We ran rSCAN on ordered Sn0.25Si0.75 (space group R3m, #160) (+1.6% biaxial (0001) strain at constant perpendicular cell length) and found that its calculated minimum vertical band gap is 0.452 eV.
We ran WC on CuBC4N4 (space group P-43m) and found that its calculated minimum vertical band gap is 3.416 eV.
We ran LDA on ordered MgSe0.4Te0.6 (space group I-4m2, #119) (under uniaxial strain of -0.8% in the [001] direction) and found that its average volume per atom is 30 Å^3/atom.
We ran optB88-vdW on MnS2 (space group R-3m, #166) (+2.4% (0001) biaxial strain) and found that its magnetic moment per atom is 1.0 Bohr magnetons per atom.
When FeMnSi8 (space group Cmmm, #65) is calculated with r²SCAN, the ρ_calc is 3.876 g cm⁻³, the nearest-neighbor distance averaged over all atoms is 2.305 Å, the a is 5.302 Å, the b lattice parameter is 10.22 Å, the c is 5.307 Å and the average distance from Fe to its 8 nearest neighbors is 2.303 Å.
When scheelite-type PbWO4 (space group I41/a) is calculated with LDA, the calculated band gap is 3.3 eV. When PbWO4 (I41/a) is measured, the band gap is 3.9 eV (scheelite).
When SrAg2Al3 (space group P6/mmm) is calculated with r²SCAN, the a is 5.616 Å, the c is 4.433 Å, the ρ_calc is 5.269 g cm⁻³, the nearest-neighbor distance averaged over all atoms is 2.829 Å and the average distance from Ag to its 6 nearest neighbors is 2.746 Å.
When HgCu2GeS2Te2 (space group C2, #5) is calculated with r²SCAN, the average volume per atom is 24 Å^3/atom.
We ran HSE06 on MnNb2 (space group I4/mcm, #140) and found that its electronic DOS in a window of about ±0.4 eV centered on the Fermi energy is 0.782 states/eV per atom, its electron spin polarization in an energy window around EF is -4.44 % and its largest atomic spin magnetic moment is 3.356 μB.
We ran LDA on ScAu2Al (space group Fm-3m) and found that its average volume per atom is 17 Å^3/atom.
We ran r²SCAN on YLuMg (space group I4mm, #107) and found that its calculated band gap is 0.0 eV.
We ran HSE06 on SnPbCdSe2Te (space group Imm2, #44) (remark: doubtful: the cell and its end members may not have kept one structure) and found that its mixing energy relative to Pb2SnSe2Te and Cd2SnSe2Te in the Immm structure is 5.317 meV atom⁻¹.
When Sc6Ca2O (space group Fm-3m, #225) is calculated with HSE06, the min. optical phonon freq. at Γ (imag. as negative) is 77.95 cm⁻¹.
When Ga2Au5Ag (space group I4/mmm, #139) is calculated with HISS (remark: doubtful: it relaxed to a cell whose proportions differ from the given one's by over 8%), the calculated band gap is 0.0 eV.
We ran PET-OMat-S (machine-learned potential) on SrSi2-type BaSi2 (-2.4% (001) biaxial strain) and found that its min. optical phonon freq. at Γ (imag. as negative) is 62.45 cm⁻¹.
We ran HSE06 on InHCl (space group I4/mmm, #139) (at a pressure of 2 GPa) (remark: doubtful: two programs disagree under PBEsol) and found that its average volume per atom is 23 Å^3/atom.